CClSb (No. 107), pressurized to 1.5 GPa by PBEsol+D3(BJ) -> CBM effective mass 0.67 m0
CdBe3Se2Te2 (No. 160) by PBEsol -> CBM effective mass 0.18 m0
gallium telluride Ga2Te3 (No. 109) by vdW-DF2 (remark: doubtful) -> CBM effective mass 0.41 m0 [measured: Ga2Te3 (α, cubic, F-43m): electron mass 0.39 m_e]
lead ruthenium oxide PbRuO3 (No. 11), pressurized to 2 GPa by r²SCAN+D3(BJ) (remark: doubtful) -> CBM effective mass 2.88 m0